Formula  Symmetry  System  Functional  Remark  Result
Mg3CdSe4  P-43m  Zn substituting for Cd, 1 in 8  TM  doubtful: it includes the strain energy of another functional's geometry  substitution energy -0.09 eV
Ba-Zn-In compound BaZnIn3  I4mm, #107  V_Ba^{×} defect, vs. pure elements, 25 atoms/cell  DFT (LDA)  doubtful: it includes the strain energy of another functional's geometry  formation energy 3.74 eV
HfTaS2Se2  C2/m  sheet, 2 layers  rVV10  -  work function 5.14 eV
orthorhombic SiS2  -  Ir_Si defect, 1-in-16 replacement  hybrid DFT (HSE06)  doubtful  calculated widest gap near the Fermi level 1.464 eV
V6WMo  Amm2  neutral H interstitial, 32-atom cell  SOGGA  -  density of states within about 0.4 eV of the Fermi level 1.196 states/eV per atom
Sc-Ti-Al compound ScTiAl6  P4/mmm, #123  V_Al^{×} defect (next to 8 Al, 2 Sc and 2 Ti), vs. pure elements, 32 atoms/cell  DFT (PBEsol)  -  formation energy 1.32 eV
CuHgInTe3  Cm  (010) surface, 6.7 Å film  DFT (r2SCAN)  -  surface energy 0.29 J/m2
Ag-Cu compound Ag5Cu  Amm2, #38  -  PET-OMAD-S (machine-learned potential)  -  volume 15.8 Å³/atom
K5CuSb2 (potassium copper antimonide)  R-3m, #166  Zn_Cu defect, 1-in-4 replacement  DFT (r2SCAN)  -  lattice constant a 5.977 Å; lattice constant c 28.23 Å; mean distance from the doped site to its 2 nearest neighbours 2.513 Å; change in volume per atom 1.728 %
Rh-Co compound RhCo2  P4/nmm, #129  (100) slab, slab thickness = 5.2 Å  optPBE-vdW  -  work function 4.76 eV
Hf2Zr3Sb3 (hafnium zirconium antimonide)  P63/mcm, #193  Ti_Hf defect, 1-in-8 replacement  rev-vdW-DF2  -  density of states within about 0.4 eV of the Fermi level 0.848 states/eV per atom
V2W3N5  P-6m2  Nb substituting for V, 1 in 8  DFT (PBEsol)  doubtful: the cell may not be fully relaxed  density of states within about 0.4 eV of the Fermi level 0.387 states/eV per atom